First-principles data

At the HSE06 level, Sr6SiGeO2 in Imm2 (at 1 GPa) shows a computed smallest valence-to-conduction band gap at the same k-point of 0.580 eV.

At the HISS level, CuHg2InSe4 in I-4 (+1% biaxial strain in the (001) plane) shows a computed smallest valence-to-conduction band gap at the same k-point of 0.674 eV, an E(ε) − E(0) of 1.137 meV per atom and a ⟨σ∥⟩ (tension positive) of 0.667 GPa.

In experiments on unstrained ScN (rock-salt, Fm-3m), the smallest direct gap is 2.1 eV. According to HSE06, B1 scandium mononitride (+3% biaxial strain in the (110) plane, other dimensions held) has a computed smallest valence-to-conduction band gap at the same k-point of 1.917 eV, an E(ε) − E(0) of 32.78 meV per atom and a ⟨σ∥⟩ (tension positive) of 14.52 GPa.

According to HSE06, Ba2SrH3O3Br3 in R3 (+2% uniaxial strain along [11-20]) has a computed smallest valence-to-conduction band gap at the same k-point of 5.467 eV.

At the HSE06 level, NaLaAuP in F-43m shows a computed smallest valence-to-conduction band gap at the same k-point of 0.985 eV.

According to HSE06, CsMg4PAs2 in P4/mmm (+2% biaxial strain in the (100) plane) has a computed smallest valence-to-conduction band gap at the same k-point of 1.998 eV, an E(ε) − E(0) of 4.432 meV per atom and a ⟨σ∥⟩ (tension positive) of 1.295 GPa.

According to LDA, Sn2PtSe6 in P-31m (+1.5% biaxial strain in the (0001) plane, other dimensions held) has a computed smallest valence-to-conduction band gap at the same k-point of 0.361 eV.

According to MS1, MgBeGe2P4 in I-4 (on the lattice of MgBeSn2P4) has a computed smallest valence-to-conduction band gap at the same k-point of 1.544 eV.

In experiments on unstrained Mg2SiO4 (forsterite, Pnma), the band gap is 7.8 eV. At the HSE12 level, dimagnesium silicate in P-3m1 (+2.4% uniaxial strain along [1-100]) shows a computed smallest valence-to-conduction band gap at the same k-point of 7.118 eV.

At the HSE06 level, LiBeAs in P4/nmm shows a computed smallest valence-to-conduction band gap at the same k-point of 1.981 eV.

At the HSE06 level, PbSnSSe in P2/m shows a computed smallest valence-to-conduction band gap at the same k-point of 0.151 eV.

At the LDA level, TiSb2O6F2 in P-3 shows a computed smallest valence-to-conduction band gap at the same k-point of 2.765 eV.

At the rev-vdW-DF2 level, Mo2SSeTe2 in R3m (+1.2% biaxial strain in the (0001) plane) shows a computed smallest valence-to-conduction band gap at the same k-point of 0.853 eV.

At the r²SCAN+rVV10 level, SrGeSO6 in P312 shows a computed smallest valence-to-conduction band gap at the same k-point of 4.634 eV.

According to EV93, Ga3AlP3As in Pmm2 has a computed smallest valence-to-conduction band gap at the same k-point of 2.024 eV.

At the PBEsol level, Mg4ZnS5 in R3m (on the lattice of Mg4ZnSe5) shows a computed smallest valence-to-conduction band gap at the same k-point of 2.053 eV.